First-principles data

crystal  symmetry  case  functional  plasma energy of the free electrons [eV]
Os2BeSi  Fm-3m, no. 225  wavelength: 400, thickness: 10  r2SCAN, from the optical spectrum  8.88